Calculated properties

According to MEAM (force field), FeCo2Ni2(11-20) surface (R3m) (7.4 Å film) has a surface energy γ of 2.09 J m-2.
At the HISS level, the (010) surface of Ni5In3Sn2 (Cmcm) (12.7 Å film) (remark: doubtful: it includes the strain energy of another functional's geometry) shows a surface energy γ of 1.44 J m-2.
According to PET-OMat-S (machine-learned potential), Ca2Au3Zn6(10-10) surface (P-62m) (19.8 Å film) has a surface energy γ of 0.75 J m-2.
According to GGA-PBEsol, Ir3RhIn4(100) surface (I4/mmm) (11.4 Å film) has a surface energy γ of 1.20 J m-2.
At the SCAN+rVV10 level, the (110) surface of BaAg3Sb2 (C2/m) (13.2 Å film) (remark: doubtful: it includes the strain energy of another functional's geometry) shows a surface energy γ of 0.74 J m-2.
At the HSE level, La2PdCuGe2(11-20) surface (P-6m2) (4.3 Å film) (remark: doubtful: it includes the strain energy of another functional's geometry) shows a surface energy γ of 1.20 J m-2.
At the SevenNet-0 (machine-learned potential) level, TiTaW(11-20) surface (P3m1) (9.0 Å film) shows a surface energy γ of 2.49 J m-2.
According to r²SCAN, ordered PbS0.75Se0.25(010) surface (P21/m) (6.3 Å film) has a surface energy γ of 0.49 J m-2.
According to GGA-PBEsol, AgCuAl3(110) surface (I4mm) (4.0 Å film) has a surface energy γ of 1.27 J m-2.
At the DFT-LDA level, Ti2VSn(110) surface (P4/mmm) (7.0 Å film) (remark: doubtful: it includes the strain energy of another functional's geometry) shows a surface energy γ of 1.86 J m-2.
According to GGA-PBEsol, the (010) surface of SrAgVTe3 (P21/m) (8.4 Å film) has a surface energy γ of 0.55 J m-2.
According to PET-MAD-S 1.6 (machine-learned potential), the (101) surface of HgGa2Po4 (I-42m) (16.5 Å film) has a surface energy γ of 0.35 J m-2.
At the PET-OMAD-S (machine-learned potential) level, Cs2K2HgSb2(11-20) surface (R-3m) (12.2 Å film) shows a surface energy γ of 0.18 J m-2.
At the SevenNet-l3i5 (machine-learned potential) level, terbium oxide telluride(101) surface (I4/mmm) (3.7 Å film) shows a surface energy γ of 0.68 J m-2.
At the GGA-PBEsol level, CuSnSbSe3(100) surface (P21/m) (8.1 Å film) shows a surface energy γ of 0.29 J m-2.
According to PET-MAD-S 1.6 (machine-learned potential), Pt3Pd2Zn4(11-20) surface (P-3m1) (6.4 Å film) has a surface energy γ of 1.45 J m-2.
At the r2SCAN+SOC level, the (001) surface of Rh2Pt (I4/mmm) (11.5 Å film) shows a surface energy γ of 2.79 J m-2.
At the r2SCAN+SOC level, Nb5In2(100) surface (C2/m) (14.9 Å film) (remark: doubtful: it includes the strain energy of another functional's geometry) shows a surface energy γ of 2.02 J m-2.
At the BEEF-vdW level, Fr2RbNbTe4(100) surface (I-42m) (13.8 Å film) (remark: doubtful: it includes the strain energy of another functional's geometry) shows a surface energy γ of 0.18 J m-2.
At the EAM (force field) level, Ag4Al(101) surface (I4/m) (10.2 Å film) shows a surface energy γ of 1.14 J m-2.
At the r²SCAN level, AcAt3(0001) surface (P63/m) (12.3 Å film) shows a surface energy γ of 0.25 J m-2.
At the r²SCAN level, the (010) surface of In4GaPAs4 (Cm) (6.3 Å film) shows a surface energy γ of 0.65 J m-2.
According to WC, the (101) surface of NbRh5In4 (P4/mmm) (11.9 Å film) (remark: doubtful: it includes the strain energy of another functional's geometry) has a surface energy γ of 1.96 J m-2.
At the GGA-PBEsol level, the (11-20) surface of MgCdTe2 (R3m) (6.9 Å film) shows a surface energy γ of 0.34 J m-2.
According to MACE-MPA-0 (machine-learned potential), ScPtNiGa(11-20) surface (P-6m2) (4.1 Å film) has a surface energy γ of 1.36 J m-2.
At the mBEEF level, the (11-20) surface of CaCuAs (P-6m2) (6.1 Å film) (remark: doubtful: it includes the strain energy of another functional's geometry) shows a surface energy γ of 1.01 J m-2.
At the HSE level, In8GaSn6(0001) surface (R-3) (12.7 Å film) (remark: doubtful: it includes the strain energy of another functional's geometry) shows a surface energy γ of 0.33 J m-2.
At the GGA-PBEsol level, Pt2CuZn(100) surface (I4/mmm) (7.9 Å film) shows a surface energy γ of 2.00 J m-2.
At the HSE level, ScAl5N6(10-10) surface (P31m) (9.6 Å film) shows a surface energy γ of 2.31 J m-2.
At the GGA-PBEsol level, VMo2(001) surface (C2/m) (4.4 Å film) shows a surface energy γ of 3.09 J m-2.
According to GGA-PBEsol, BaRu2O6(100) surface (Pbam) (12.0 Å film) has a surface energy γ of 0.85 J m-2.
According to r2SCAN-L, TiPdNiSn(110) surface (F-43m) (11.0 Å film) (remark: doubtful: it includes the strain energy of another functional's geometry) has a surface energy γ of 1.30 J m-2.